Computed values

According to PBEsol, cubic KZnF3 (+3% biaxial strain in the (001) plane) has a min. optical phonon freq. at Γ (imag. as negative) of 101.0 cm⁻¹.

At the LDA level, Li2SnGeBr6 (space group R3) shows a hole eff. mass (directional harmonic avg.) of 0.927 mₑ.

At the PBEsol level, InAl2P2N (space group Imm2) shows a volume of 18.2 Å³ per atom.

At the PBEsol level, KSnGaF6 (space group P312, No. 149) shows a calculated smallest valence-to-conduction band gap at the same k-point of 3.867 eV.

According to HSE12, CaMg5As4 (space group P-3m1) (remark: without LO-TO splitting) has a maximum zone-center phonon frequency (no LO-TO splitting) of 292 cm⁻¹.

According to PBEsol, CsMg4PAs2 (space group P4/mmm) has a volume of 25.7 Å³ per atom.

According to optB86b-vdW, FeMn4 (space group I4/m) has an electronic DOS in a window of about ±0.4 eV centered on the Fermi energy of 1.272 states/eV per atom and a maximum local spin moment of 1.313 μ_B.

At the rVV10 level, HfZrSn2S8 (space group C2/m, No. 12) shows a formation enthalpy of -1.04 eV atom⁻¹.